DFT results

Compound & Case & Method & Remark & Binding energy per atom against isolated adatoms (positive if bound) [eV] & Binding energy per atom against free atoms (positive if bound) [eV] \\
\hline
Pd_2 on H-terminated Si(100)-(2×1), one H per dimer atom & minimum-energy geometry found, adsorbate–surface reaction allowed & HSE06+D3(BJ)//r2SCAN+rVV10 & the same calculation in r2SCAN+rVV10 missed its lab check; an atom lies within the surface; it reacts with the surface, and a lower structure may well be missing & -0.05 & 3.59 \\